{"formula": "RbK₂MoSe₄", "sg": "I4̄2m, #121", "xc": "MACE-MPA-0 (machine-learned potential)", "remark": "doubtful: the cell and its end members may not have kept one structure", "energy relative to the composition-weighted average of K₃MoSe₄ and Rb₃MoSe₄ in their I4̄3m forms [meV/atom]": -0.483}